Computed values

| crystal | symmetry | system | functional | largest ratio of power factor to scattering time at 600 K with a thermopower of at least 100 μV/K in magnitude [×10¹⁰ W/(m K² s)] | largest ratio of power factor to scattering time at 900 K with a thermopower of at least 100 μV/K in magnitude [×10¹⁰ W/(m K² s)] |
|---|---|---|---|---|---|
| Au3P11 | Cm | free holes | HSE06 + SOC | 7.2 | 14 |